Computed values

According to r²SCAN+rVV10, orthorhombic Ir2 S2 Sc7 [Imm2] has a bulk modulus of 101 GPa.
At the r2SCAN level, orthorhombic S2 Sc4 Se1 [Cmcm] shows a bulk modulus of 94 GPa.
According to r²SCAN+rVV10, MAX-phase Zr2InN has a bulk modulus of 147 GPa.
According to r²SCAN+U, rhombohedral Co3 Cu3 O12 Te2 [R-3] has a bulk modulus of 163 GPa.